Computed values

Formula; Space group; Case; Method; Mean width of the phonons, as a share of their frequency, at 300 K by the Boltzmann equation in r2SCAN, with one element's mass changed [%]; Share of the heat-carrying phonons' scattering that is by four-phonon collisions at 300 K by the Boltzmann equation in r2SCAN, with one element's mass changed [%]
AlCl3; I4_132; temperature: 300, mass of: Al, mass: 69.7; Boltzmann equation in r2SCAN, with Al's mass set to 69.7; 2.40; 6.2